DFT results

Ba8BiAs3I4 (R-3m, No. 166) was studied in r²SCAN+rVV10, where its mean Bader basin volume (Ba) equals 30.9 Å³, its mean Bader basin volume (Bi) equals 58.6 Å³, its mean Bader basin volume (As) equals 49.3 Å³ and its mean Bader basin volume (I) equals 56.6 Å³.
Sc3Ir2Au (P4/mmm, No. 123) was studied in r²SCAN, where its mean Bader basin volume (Sc) equals 10.0 Å³, its mean Bader basin volume (Ir) equals 24.7 Å³ and its mean Bader basin volume (Au) equals 25.7 Å³.
Within r²SCAN+rVV10, CaPa2S6 (P-31m, No. 162) is found to have a mean Bader basin volume (Ca) of 14.6 Å³, a mean Bader basin volume (Pa) of 18.7 Å³ and a mean Bader basin volume (S) of 31.7 Å³.
Within r²SCAN, Ca2Au3InGe4 (P-4m2, No. 115) is found to have a mean Bader basin volume (Ca) of 14.7 Å³, a mean Bader basin volume (Au) of 26.3 Å³, a mean Bader basin volume (In) of 20.2 Å³ and a mean Bader basin volume (Ge) of 20.7 Å³.
Mg6InGa2 (Immm, No. 71) was studied in r²SCAN, where its mean Bader basin volume (Mg) equals 9.5 Å³, its mean Bader basin volume (In) equals 54.2 Å³ and its mean Bader basin volume (Ga) equals 40.7 Å³.
Ca6Pd3Cu (P2_1/m, No. 11) was studied in r²SCAN, where its mean Bader basin volume (Ca) equals 17.6 Å³, its mean Bader basin volume (Pd) equals 43.8 Å³ and its mean Bader basin volume (Cu) equals 36.1 Å³.
Within r²SCAN+rVV10, Na4Sc3AlTe8 (R-3m) is found to have a mean Bader basin volume (Na) of 10.0 Å³, a mean Bader basin volume (Sc) of 11.8 Å³, a mean Bader basin volume (Al) of 8.3 Å³ and a mean Bader basin volume (Te) of 45.7 Å³.
Within r²SCAN, Co2NiPdAl4 (R-3m, No. 166) is found to have a mean Bader basin volume (Co) of 17.3 Å³, a mean Bader basin volume (Ni) of 18.4 Å³, a mean Bader basin volume (Pd) of 22.7 Å³ and a mean Bader basin volume (Al) of 5.8 Å³.
Na2Ba6Si4O15 (P2_1/c, No. 14) was studied in r²SCAN, where its mean Bader basin volume (Na) equals 7.8 Å³, its mean Bader basin volume (Ba) equals 23.7 Å³, its mean Bader basin volume (Si) equals 2.8 Å³ and its mean Bader basin volume (O) equals 16.2 Å³.
Nb3V8Sn (P3m1) was studied in r²SCAN, where its mean Bader basin volume (Nb) equals 17.1 Å³, its mean Bader basin volume (V) equals 13.6 Å³ and its mean Bader basin volume (Sn) equals 22.2 Å³.
Within r²SCAN, Sc3TaAl8 (R3m, No. 160) is found to have a mean Bader basin volume (Sc) of 12.3 Å³, a mean Bader basin volume (Ta) of 22.6 Å³ and a mean Bader basin volume (Al) of 18.4 Å³.
Within r²SCAN, ThCdAsN (R-3m, No. 166) is found to have a mean Bader basin volume (Th) of 20.8 Å³, a mean Bader basin volume (Cd) of 19.8 Å³, a mean Bader basin volume (As) of 26.9 Å³ and a mean Bader basin volume (N) of 16.3 Å³.
Within r²SCAN+rVV10, C9H14F6N3P (P-1, No. 2) is found to have a mean Bader basin volume (C) of 8.8 Å³, a mean Bader basin volume (H) of 5.7 Å³, a mean Bader basin volume (P) of 2.2 Å³, a mean Bader basin volume (N) of 14.1 Å³ and a mean Bader basin volume (F) of 14.6 Å³.
Within r²SCAN, Ca2UH8 (Immm, No. 71) is found to have a mean Bader basin volume (Ca) of 12.6 Å³, a mean Bader basin volume (U) of 18.4 Å³ and a mean Bader basin volume (H) of 8.3 Å³.
Within r²SCAN+rVV10, Sc13Os3Br16 (Pnnm, No. 58) is found to have a mean Bader basin volume (Sc) of 11.8 Å³, a mean Bader basin volume (Os) of 31.6 Å³ and a mean Bader basin volume (Br) of 37.9 Å³.
Within r²SCAN+rVV10, AlSb3Se6 (P21/m) is found to have a mean Bader basin volume (Al) of 7.3 Å³, a mean Bader basin volume (Sb) of 23.5 Å³ and a mean Bader basin volume (Se) of 33.3 Å³.
LaYRu2Si4 (Pm, No. 6) was studied in r²SCAN, where its mean Bader basin volume (La) equals 21.0 Å³, its mean Bader basin volume (Y) equals 15.8 Å³, its mean Bader basin volume (Ru) equals 20.5 Å³ and its mean Bader basin volume (Si) equals 17.3 Å³.
Within r²SCAN, Ru2RhAl3 (P4/mmm, No. 123) is found to have a mean Bader basin volume (Ru) of 21.7 Å³, a mean Bader basin volume (Rh) of 21.2 Å³ and a mean Bader basin volume (Al) of 4.9 Å³.
Within r²SCAN+rVV10, BaCa3Se4 (P6_3/mmc, No. 194) is found to have a mean Bader basin volume (Ba) of 27.7 Å³, a mean Bader basin volume (Ca) of 14.0 Å³ and a mean Bader basin volume (Se) of 38.6 Å³.
Zr2CuAuGa2 (P3m1) was studied in r²SCAN, where its mean Bader basin volume (Zr) equals 14.8 Å³, its mean Bader basin volume (Cu) equals 16.3 Å³, its mean Bader basin volume (Au) equals 24.4 Å³ and its mean Bader basin volume (Ga) equals 17.6 Å³.
Within r²SCAN, Ba2MgIr2Ga (Ibam) is found to have a mean Bader basin volume (Ba) of 29.2 Å³, a mean Bader basin volume (Mg) of 6.4 Å³, a mean Bader basin volume (Ir) of 36.1 Å³ and a mean Bader basin volume (Ga) of 14.6 Å³.
AcGaSe2 (P2_1/m, No. 11) was studied in r²SCAN+rVV10, where its mean Bader basin volume (Ga) equals 19.8 Å³, its mean Bader basin volume (Ac) equals 24.4 Å³ and its mean Bader basin volume (Se) equals 31.3 Å³.
Na2LiZnCl5 (Cmc2_1, No. 36) was studied in r²SCAN, where its mean Bader basin volume (Na) equals 10.0 Å³, its mean Bader basin volume (Li) equals 3.8 Å³, its mean Bader basin volume (Zn) equals 11.8 Å³ and its mean Bader basin volume (Cl) equals 31.8 Å³.
Within r²SCAN, La2Pt4AgAs3 (P-4m2, No. 115) is found to have a mean Bader basin volume (La) of 21.3 Å³, a mean Bader basin volume (Pt) of 21.8 Å³, a mean Bader basin volume (Ag) of 17.5 Å³ and a mean Bader basin volume (As) of 17.7 Å³.
Within r²SCAN+rVV10, ZnCl2 (Pna2_1, No. 33) is found to have a mean Bader basin volume (Zn) of 12.3 Å³ and a mean Bader basin volume (Cl) of 30.1 Å³.
Bi3Zn2Ta3O14 (R-3m) was studied in r²SCAN, where its mean Bader basin volume (Bi) equals 17.2 Å³, its mean Bader basin volume (Zn) equals 10.2 Å³, its mean Bader basin volume (Ta) equals 8.9 Å³ and its mean Bader basin volume (O) equals 13.1 Å³.
Within r²SCAN, HfTi3Al3 (P6_3/m, No. 176) is found to have a mean Bader basin volume (Hf) of 18.0 Å³, a mean Bader basin volume (Ti) of 14.3 Å³ and a mean Bader basin volume (Al) of 19.3 Å³.
Within r²SCAN, La2MnNiGe4 (Amm2, No. 38) is found to have a mean Bader basin volume (La) of 22.4 Å³, a mean Bader basin volume (Mn) of 14.3 Å³, a mean Bader basin volume (Ni) of 14.5 Å³ and a mean Bader basin volume (Ge) of 22.2 Å³.
MoSe6ICl6 (P-1) was studied in r²SCAN+U+rVV10, where its mean Bader basin volume (Mo) equals 11.4 Å³, its mean Bader basin volume (Se) equals 26.6 Å³, its mean Bader basin volume (I) equals 41.1 Å³ and its mean Bader basin volume (Cl) equals 28.4 Å³.
C24H28Ni2 (P-1, No. 2) was studied in r²SCAN+rVV10, where its mean Bader basin volume (Ni) equals 12.7 Å³, its mean Bader basin volume (C) equals 10.1 Å³ and its mean Bader basin volume (H) equals 6.8 Å³.
Within r²SCAN+rVV10, NbPtTe5 (Cmcm, No. 63) is found to have a mean Bader basin volume (Pt) of 20.6 Å³, a mean Bader basin volume (Nb) of 14.7 Å³ and a mean Bader basin volume (Te) of 32.3 Å³.
Within r²SCAN+U, La5V2O12 (C2, No. 5) is found to have a mean Bader basin volume (La) of 18.9 Å³, a mean Bader basin volume (V) of 6.9 Å³ and a mean Bader basin volume (O) of 14.8 Å³.